First-principles data

CaCu4S3 (calcium copper sulfide) in Cmcm, #63 | r2SCAN shifted to the HSE06 gap | refractive index at 589 nm for light polarized along a: 3.23 | RI at 589 nm (along b): 3.23 | refractive index for 589 nm light polarised parallel to the c-axis: 3.08